Au4Ag3Al in P4/mmm, neutral Al-on-Au antisite (12-fold site), 32-atom cell, from the pure elements / AM05 (remark: doubtful: it includes the strain energy of another functional's geometry) / defect formation enthalpy ΔHf: -0.33 eV
Ga2Al3 in R-3m, no. 166, aluminum-site lead (next to 6 Al and 6 Ga), 1-in-21 replacement / DFT-PBEsol / density of states within about 0.4 eV of the Fermi energy: 0.377 states/eV per atom
CoPtAl2 in P2_1, no. 4 / r2SCAN+rVV10 / E_form: -0.74 eV/atom
HPbOI in C2/m, neutral F interstitial, 32-atom cell / DFT-HSE06 / calculated ε(lowest unoccupied) − ε(highest occupied): 0.000 eV